First-principles data

| Formula | Symmetry | System | Method | Remark | Result |
|---|---|---|---|---|---|
| a-GaZnO (Ga:Zn = 1:5) | - | Zn atom (bonded to 4 O; 2.99 Å from the defect) at interstitial H (charge -1; as H on metal; nearest metals Zn at 1.6 Å, Zn at 1.7 Å, Zn at 2.4 Å, Zn at 2.4 Å and Zn at 3.0 Å) | DFT-r2SCAN | not checked against measurements; a learned potential made the glass; usually not the lowest form at this charge; without the cell's charged background, about 0.2 eV higher per unit of positive charge; with the core hole its sign may differ | initial-state Zn 1s core-level binding energy shift relative to the Zn average in the defect-free film -0.33 eV; ΔEB(Zn 1s, initial state) with respect to the same site in the defect-free cell -0.39 eV |
| 4H-silicon carbide | - | complex formed by Ga on the Si site and the F interstitial, 4H polytype, charge -1, spin 1/2, on the hexagonal site of Si, about C1 symmetry, nucleus: Si with 4 C at 1.83 to 1.89 Å, 1.83 Å from the atom with the most spin, mean of 2 alike | r2SCAN on HSE06 geometries | this charge is never the stable one | integrated spin magnetization in the atom's Voronoi volume 0.008 electrons |
| indiffusion of atomic hydrogen at the cobalt/silicon-terminated CoSi(100) surface | - | 1.3 H atoms/nm², from its most stable site up to 2.15 Å deep to that 2.15 to 4.3 Å deep | BEEF-vdW on rescaled rev-vdW-DF2 geometries | not checked against measurements; not the effective barrier, as the route passes a lower minimum that would trap the atom | ETS − EIS without zero-point energy 0.49 eV |
| loss of F⁻ from MoFCl5 on gas-phase electron attachment to leave neutral MoCl5 | - | - | CCSD(T)//ωB97X-D3(BJ) | not checked against measurements; some of this molecule's thresholds have a large triples correction | reaction threshold energy from thermochemistry at 0 K -0.54 eV |
| Ta4N5 (tantalum nitride) | I4/m | Zn interstitial | PBEsol on r2SCAN geometries | not checked against measurements | E_sol(Zn) vs. bulk Zn 2.15 eV |
| CO adsorbed on the O-precovered (6.6 nm⁻²), Al/Co-terminated CoAl(110) surface | - | 0.91 nm² cell | rev-vdW-DF2 | the program warned about an electronic state | shortest C–Co bond length between adsorbate and surface 1.74 Å; C–O bond length in the adsorbate 1.16 Å |
| zinc-blende GaAs | F-43m | O on As's site, charge +1, C3v symmetry, local vibrational mode: the 2nd highest of 2 | HSE06 at r2SCAN's lattice | may lie within the host's longitudinal optical band | ω_harm (64-site cell, 1 k-point) 296 cm-1 |
| oxygen vacancy after NH addition in the near-interface region of an all-amorphous SiO2-on-InGaZnO4 stack (model #2) | - | 1.3 Å into the amorphous InGaZnO4 from interface 2 | DFT-HSE06 | one site in one model; the passivant doesn't stay bonded at the defect; the defect moves or rebonds away from this site; includes a wider rearrangement of the stack; an unsure charge correction; this method missed its lab check | Et − Ev (+6/+5), a-InGaZnO4 1.47 eV |
| clean β-Mo2N(001) | - | ordered monolayer of the carboxylic acid C13H26O2 (R-COOH → RCOO* + ½ H2, R = dodecyl), 3.69 molecules per nm², 2 per cell | rev-vdW-DF2 | r2SCAN+rVV10's magnetism here may be an artefact | number of gauche defects in the chains 0 per cell; mean number of surface anchoring bonds 2 per molecule; average O–Mo bond length (molecule–surface) 2.11 Å |
| Cl-adsorbed ZrN(100) (θ = 19.1 Cl/nm², initially adsorbate-free surface) | - | removal of one surface atom as Zr(g), 0.84 nm² cell | rev-vdW-DF2//r2SCAN+rVV10 | not checked against measurements; a rebuilt layer, which a real surface needn't reach; an upper bound; its electronic state is in doubt; the slab may be too thin | removal energy at the easiest site found, with any ligands taken from the surface 12.12 eV |
| alpha-quartz silicon dioxide | P3_221 | B interstitial, net spin 1 μB at charge +2 and 0 μB at charge +1, in a metastable form at charge +2 | HISS | one charge is never the lowest (negative U); this method missed its lab check | ε(2+/+) − Ev 1.83 eV; Ec − ε(2+/+) 7.14 eV |
| HBr on clean NiO(100) | - | coverage 0.73 per nm², reacted: split into Br (on Ni) and H (on O), 1 Br-H bond opened | rev-vdW-DF2//r2SCAN+rVV10 | not checked against measurements; no Hubbard U | energy change on reactive adsorption of the gas-phase molecule (negative if exothermic) -1.29 eV |
| neutral aqueous hydrolysis of SiF3–OSi(OH)3 (a cluster mimicking SiO2) at the Si–O bond | - | 6 further explicit waters, in pure water, associative path | r2SCAN-D4/SMD//B3LYP-D4 | this method missed its lab check | G_rel of the reactant complex (RC) at 25 °C, with the infinitely separated reactants set to zero -0.6 kJ mol⁻¹; ΔG‡(TS1) vs. separated reactants (Si–O formation, 25 °C) 7.2 kJ mol⁻¹; relative free energy ΔG of the adduct IM1 at 25 °C (separated reactants taken as zero) -19.2 kJ mol⁻¹; ΔG(IM2) relative to isolated reactants (adduct, T = 25 °C) -22.2 kJ mol⁻¹; free energy of the third activated complex (H transfer) relative to the sum of the individual reactant free energies at 25 °C 7.0 kJ mol⁻¹; relative Gibbs energy of intermediate 3 (adduct, 25 °C, separated reactants = 0) 7.4 kJ mol⁻¹ |
| baddeleyite-type hafnium dioxide | - | complex formed by N on the O site and the Li interstitial, charge -1, spin 1/2, on the O site with 4 Hf at a mean 2.20 Å, about C1 symmetry, nucleus: O with 1 Li at 2.03 Å and 4 Hf at 2.14 to 2.30 Å, 3.93 Å from the atom with the most spin | DFT-HSE06 | this charge is never the stable one | ¹⁷O isotropic hyperfine coupling constant -7.14 MHz; electron–nuclear dipolar coupling constant T for ¹⁷O (A∥ = A_iso + 2T) -3.90 MHz; nuclear quadrupole coupling constant of ¹⁷O 1.05 MHz; electric field gradient asymmetry parameter 0.50; integrated spin magnetization in the atom's Voronoi volume 0.031 electrons; site-projected net spin of s character (PAW sphere) 0.001 electrons |
| tellurobismuthite (bismuth(III) telluride) | - | Hf on the Bi site | r2SCAN+rVV10 with HSE06 band edges | a further charge may be stable; this method missed its lab check | most positive stable charge state 1 e; lowest charge state that is stable 0.00 e |
| wurtzite aluminum nitride | - | complex formed by C on the N site and Ge on the Al site, charge -2, atom: Al with 3 N at 1.91 to 1.92 Å and 1 C at 1.92 Å, 1.9 Å from the defect | r2SCAN ΔSCF | such values missed their lab check, which had only other elements | Al 2p core-level shift relative to the perfect crystal -1.40 eV; initial-state component of the aluminum 2p XPS chemical shift, referenced to the defect-free host -1.24 eV; screening contribution to the Al 2p binding-energy shift with respect to the pristine crystal -0.16 eV |
| cadmium(II) sulfide | P6_3mc | wurtzite structure, in tension along [0001], other stresses relaxed | DFT-r2SCAN | - | tensile stress (true) at 15% extension 10.3 GPa; tensile stress (true) at 16.9% extension 10.7 GPa; tensile stress (true) at 17.5% extension 10.7 GPa; tensile stress (true) at 18.1% extension 10.6 GPa; tensile stress (true) at 18.8% extension 10.3 GPa; tensile stress (true) at 20% extension 9.29 GPa |
| single P atom on free-standing single-layer 1H-WS2 with a monovacancy in the upper S plane | - | where it lands from above | r2SCAN+rVV10 | - | vertical height above the monolayer's mid-plane 1.54 Å; q_Bader(P) -0.49 e; magnetic moment on P within the projector augmented-wave sphere 0.13 μ_B; nearest-neighbour P(guest)–W(sheet) separation 2.39 Å; maximum atomic displacement in the sheet 0.14 Å; total magnetization 1 μ_B |
| fluorinated α-Al2O3(0001) with 10.2 F/nm² | - | ligand transfer F* + CCl4 → Cl* + CFCl3, which hands Cl to a top Al atom (originally bonded to 2 O and 2 F), 1.37 nm² cell | r2SCAN+rVV10 | the starting site has a lower form | Cl-Al distance of the newly formed bond in the product 2.06 Å |
| post-reaction complex for the gas-phase ligand metathesis Ti(CH3)2F2 + Al(CH3)3 → Ti(CH3)3F + Al(CH3)2F | - | singlet | PBE0-D3(BJ)//ωB97X-D3(BJ) | not checked against measurements | 298 K enthalpy referenced to the isolated reactants -89.3 kJ mol⁻¹ |
| AlH(CH3)2* → AlH(CH3)* + CH3* on F-precovered, Al-terminated RuAl(100) (13.0 F/nm²) | - | 1.07 nm² cell | optB88-vdW//rev-vdW-DF2 | this method puts whole depositions too far uphill; the surface itself rearranges; a bond is so stretched that an adsorbate may be little more than its pieces; the layer rearranges into a higher form than its reference, and a lower one may exist | surface reaction energy ΔE, each adsorbate in its own cell -1.69 eV |
| Mo | Im-3m | cleavage through a sheet of In on Mo sites in the (100) plane, 2.52 In per nm² or 1 per 4 primitive cells of the plane, neutral cell, cut between atomic planes 1.58 Å apart | RPBE on rescaled r2SCAN geometries | not checked against measurements; may be of another magnetic state | change in the work of rigid separation from the pure host value, per indium atom -2.67 eV; σ_max of the rigid traction–separation curve (estimated at the r²SCAN peak position) 32.0 GPa; estimated change in peak cohesive stress (σ_max − σ_max,pure)/σ_max,pure at the r2SCAN peak-traction opening -13.9 % |
| C on Si's site near the interface of nitrided SiO2 on the polar faces of 4H-SiC | - | 3.2 Å into the 4H-SiC from interface 1, the Si face, (0001), of 4H-SiC against nitrided SiO2, at a site bonded to 4 C | TASK | one site in one model; shallow levels aren't counted | stable charge state at the VBM of 4H-SiC 1 e; stable charge state at the CBM of 4H-SiC -1 e |
| a-InGaO (In:Ga = 1:5) | - | O atom (bonded to 2 In and 1 Ga; to 1 In and 2 Ga without the defect; 2.96 Å from the defect) at an O vacancy holding one H (charge +1; as H on metal; the missing O was bonded to 3 Ga; nearest metals Ga at 1.5 Å, Ga at 1.9 Å, Ga at 3.4 Å, Ga at 3.6 Å and Ga at 3.6 Å) | DFT-r2SCAN | not checked against measurements; a learned potential made the glass; includes a lasting rearrangement of the glass; without the cell's charged background, about 0.2 eV higher per unit of positive charge; with the core hole its sign may differ | initial-state O 1s core-level binding energy shift relative to the O average in the defect-free film -0.22 eV; ΔEB(O 1s, initial state) with respect to the same site in the defect-free cell -0.67 eV |